With DFT-r2SCAN, we obtain for wurtzite lithium bromide (P6$_3$mc, no. 186) a work of adhesion to Li(001) by r2SCAN of 0.17 J/m², an energy of the interface with Li(001) by r2SCAN of 0.50 J/m² and a wetting ratio with Li(001) by r2SCAN of 0.19.